When a Ta atom (bonded to 4 N, and to Ru of the surface) of intact adsorbed Ta(NtBu)(NEt2)3 on adsorbate-free Ru(0001) (coverage 0.63 per nm²) is calculated with PBEsol ΔSCF on r2SCAN+rVV10 geometries (remark: not checked against measurements; less sure for a transition metal in a compound), the core-level Ta 4f7/2 binding-energy shift (relative to Ta bonded to 4 N in gaseous Ta(NtBu)(NEt2)3, after adding the adsorbate-free surface's work function) is -0.04 eV. When a surface Ta atom (bonded to 5 N, and to 2 C of the adsorbate; 0.6 Å below the adsorbate-free surface's top heavy atom) beside intact adsorbed MgCp2 on bare cubic TaN(100), distorted (coverage 0.65 per nm²) is calculated with r2SCAN ΔSCF on r2SCAN+rVV10 geometries (remark: its lab check passed, but had no case like this; the thin slab distorts; the surface is metastable, as it has a lower form; partly dissociated, with a bond stretched by over 18%; the slab is probably too thin, so it may be 0.4 eV off), the Ta 4f7/2 binding energy shift relative to the substrate peak is -0.08 eV, the initial-state contribution to the substrate-referenced tantalum 4f7/2 binding-energy shift is -0.18 eV and the final-state (screening) contribution to the Ta 4f7/2 binding energy shift from the substrate line is 0.10 eV.